Within mBEEF, C14H8S6 [#14] is found to have a hole mass (harmonic mean over directions) of 2.379 m_e.

Within r2SCAN, Al2GaIn3P6 [#21] is found to have a hole mass (harmonic mean over directions) of 0.259 m_e.

InAsS [#12] was studied in PBEsol+D3(BJ), where its hole mass (harmonic mean over directions) equals 0.906 m_e.

CuNCO [#11] was studied in rev-vdW-DF2 (remark: doubtful: it relaxed to a cell whose proportions differ from the given one's by over 8%), where its hole mass (harmonic mean over directions) equals 1.680 m_e.